{"compound": "CuAu-ordered GaAlAs2", "system": "Ag_Ga defect, an ordered alloy", "method": "DD-RSH-CAM", "emission width at 300 K (electron capture at charge -1) [eV]": 0.21}
{"compound": "ZrO2", "space_group": "P42/nmc", "system": "interstitial Pd", "method": "DD-RSH-CAM", "remark": "a lower state may be missing; this method missed its lab check on levels", "emission width at 300 K (hole capture at charge +1) [eV]": 0.80}
{"compound": "MgO", "space_group": "Fm-3m", "system": "Zn on Mg's site", "method": "DD-RSH-CAM", "emission width at 300 K (electron capture at charge +1) [eV]": 0.77}
{"compound": "zincblende zinc(II) selenide", "system": "Zr_Zn defect", "method": "DD-RSH-CAM", "emission width at 300 K (hole capture at charge +1) [eV]": 0.33}
{"compound": "magnesium aluminum oxide spinel", "system": "Cu_Al defect", "method": "DD-RSH-CAM", "remark": "this method missed its lab check on levels", "emission width at 300 K (electron capture at charge 0) [eV]": 0.86}
{"compound": "rhombohedral yttrium oxyfluoride", "system": "Ti_i defect", "method": "hybrid DFT (HSE06)", "remark": "a lower state may be missing; a charge may not be stable; this method missed its lab check on levels", "emission width at 300 K (electron capture at charge +3) [eV]": 0.71}
{"compound": "monoclinic hafnium dioxide", "space_group": "P21/c, #14", "system": "H_O defect, on the 4e site with 3 Hf + 1 O neighbours at a mean 2.19 Å", "method": "hybrid DFT (HSE06)", "remark": "a charge may not be stable; this method missed its lab check on levels", "emission width at 300 K (hole capture at charge 0) [eV]": 0.66}
{"compound": "YAl3N4", "space_group": "Cm, #8", "system": "Zn_Al defect, an ordered alloy, on the 2a site with 4 N neighbours at a mean 1.96 Å", "method": "hybrid DFT (HSE06)", "remark": "not checked against measurements", "emission width at 300 K (electron capture at charge 0) [eV]": 0.50}
{"compound": "tetragonal barium titanium oxide", "space_group": "P4mm, #99", "system": "Rh_Ti defect", "method": "hybrid DFT (HSE06)", "remark": "the perfect host is probably unstable at 0 K; a charge may not be stable", "emission width at 300 K (electron capture at charge 0) [eV]": 0.65}
{"compound": "tetragonal PbTiO3", "space_group": "P4mm", "system": "Ta on Ti's site", "method": "DD-RSH-CAM", "remark": "this method missed its lab check on levels", "emission width at 300 K (hole capture at charge 0) [eV]": 0.67}
{"compound": "cubic perovskite strontium titanium oxide", "system": "B_Sr defect", "method": "DD-RSH-CAM", "remark": "this method missed its lab check on levels", "emission width at 300 K (hole capture at charge 0) [eV]": 0.72}
{"compound": "ceria (CeO2)", "space_group": "Fm-3m", "system": "W on Ce's site", "method": "hybrid DFT (HSE06)", "emission width at 300 K (hole capture at charge +1) [eV]": 0.61}
{"compound": "rutile GeO2", "space_group": "P42/mnm", "system": "P on O's site", "method": "hybrid DFT (HSE06)", "remark": "not checked against measurements", "emission width at 300 K (hole capture at charge -1) [eV]": 0.67}
{"compound": "α-quartz silicon dioxide", "space_group": "P3221, #154", "system": "As_O defect", "method": "DD-RSH-CAM", "remark": "this method missed its lab check on levels", "emission width at 300 K (hole capture at charge -1) [eV]": 0.74}
{"compound": "alpha-germanium monoselenide", "system": "Ru_Ge defect", "method": "DD-RSH-CAM", "remark": "a charge may not be stable", "emission width at 300 K (hole capture at charge -1) [eV]": 0.34}
{"compound": "InAl7N8", "space_group": "Cm, #8", "system": "Cr_In defect, an ordered alloy", "method": "hybrid DFT (HSE06)", "remark": "this method missed its lab check on levels", "emission width at 300 K (hole capture at charge 0) [eV]": 0.64}
{"compound": "alpha-silicon nitride", "space_group": "P31c, #159", "system": "Ta_Si defect, on the 6c site with 4 N neighbours at a mean 1.74 Å", "method": "DD-RSH-CAM", "remark": "this method missed its lab check on levels", "emission width at 300 K (hole capture at charge 0) [eV]": 0.67}
{"compound": "zinc-blende GaAs", "space_group": "F-43m", "system": "Ti on Ga's site", "method": "hybrid DFT (HSE06)", "remark": "this method missed its lab check on levels", "emission width at 300 K (electron capture at charge +1) [eV]": 0.21}
{"compound": "4H-silicon carbide", "space_group": "P63mc, #186", "system": "Sr_Si defect, on the 2a site with 4 C neighbours at a mean 1.88 Å", "method": "DD-RSH-CAM", "emission width at 300 K (hole capture at charge -2) [eV]": 0.43}
{"compound": "ferroelectric LN", "system": "Zn_Li defect", "method": "DD-RSH-CAM", "remark": "this method missed its lab check on levels", "emission width at 300 K (hole capture at charge 0) [eV]": 0.73}
{"compound": "α-aluminium oxide", "system": "Si_O defect", "method": "hybrid DFT (HSE06)", "emission width at 300 K (hole capture at charge +3) [eV]": 0.85}
{"compound": "corundum-type gallia", "system": "Cr_Ga defect", "method": "hybrid DFT (HSE06)", "remark": "this method missed its lab check on levels", "emission width at 300 K (electron capture at charge +1) [eV]": 0.73}
{"compound": "zincblende aluminum arsenide", "space_group": "F-43m, #216", "system": "W_i defect", "method": "hybrid DFT (HSE06)", "remark": "a lower state may be missing; this method missed its lab check on levels", "emission width at 300 K (hole capture at charge 0) [eV]": 0.25}
{"compound": "Al7BN8", "space_group": "Cm, #8", "system": "Ti_Al defect, an ordered alloy, on the 4b site with 4 N neighbours at a mean 1.90 Å", "method": "hybrid DFT (HSE06)", "remark": "this method missed its lab check on levels", "emission width at 300 K (hole capture at charge 0) [eV]": 0.67}